{"compound": "AlSiTe", "space_group": "R-3m, no. 166", "system": "(0001) surface plane", "method": "HSE06, as a correction to r2SCAN+rVV10", "HSE06 ionization potential of the most stable surface [eV]": 4.83, "HSE06 electron affinity [eV]": 3.33}
{"compound": "MgHg2Cd2Te5", "space_group": "I-4m2", "method": "evGW0", "calculated bandgap energy [eV]": 1.25}